Calculated properties

formula	symmetry	system	method	⟨δ⟩ relative to Ir metal [mm/s]
Ir3Pt	P4/mmm, no. 123	Mössbauer hyperfine parameters of 193Ir	DFT-r2SCAN	-0.10
Mg2ZrIr3	Cmmm, no. 65	Mössbauer hyperfine parameters of 193Ir	DFT-r2SCAN	0.32
SrRh2Ir	R-3m, no. 166	Mössbauer hyperfine parameters of 193Ir	DFT-r2SCAN	1.15
Y4RuIr3	I4/mmm, no. 139	Mössbauer hyperfine parameters of 193Ir	DFT-r2SCAN	1.27
Sr2Ir2InSn3	Cm, no. 8	Mössbauer hyperfine parameters of 193Ir	DFT-r2SCAN	-0.08
La2Ir4CuSn3	P-4m2, no. 115	Mössbauer hyperfine parameters of 193Ir	DFT-r2SCAN	-0.08
Y4Ir3	R-3m, no. 166	Mössbauer hyperfine parameters of 193Ir	DFT-r2SCAN	1.92
Rh7Ir5	Cmmm, no. 65	Mössbauer hyperfine parameters of 193Ir	DFT-r2SCAN	0.47